First-principles data

Mn on Si's site in beta-Si3N4 (P63/m) (charge 0, spin 3/2, about Cs symmetry, nucleus: N with 2 Si at 1.69 to 1.72 Å and 1 Mn at 1.85 Å, 1.85 Å from the atom with the most spin, mean of 2 alike) was studied in hybrid DFT (HSE06), where its ¹⁴N isotropic hyperfine coupling constant equals 1.96 MHz, its axial part b of the ¹⁴N hyperfine interaction (A∥ = a_iso + 2b) equals 0.82 MHz, its ¹⁴N nuclear quadrupole coupling constant equals -1.18 MHz, its nuclear quadrupole coupling asymmetry η equals 0.78, its site spin magnetisation (Voronoi-cell integration) equals 0.059 electrons and its s-projected spin magnetization within the atom's PAW sphere equals 0.002 electrons.